Computed values

rearranged form of amorphous HfO2 with F, then modified (added HF: 5.0 per nm²), recoil ejection of HF from the surface, kick along the outward normal to the group HF as a whole, which has 1 F-Hf bond to the surface and whose F lies 2.49 Å below the highest atom, 1.19 nm² cell at 0 K | r2SCAN (remark: a learned potential made the glass) | interatomic distance in the F–Hf bond to the surface before momentum transfer 2.34 Å | F-H bond distance internal to the group, pre-kick 1.03 Å | total Bader charge of the group before recoil -0.04 e | initial Bader charge of the F recoil atom -0.83 e | pre-recoil average Bader net charge of the hafnium atoms bonded to it 2.64 e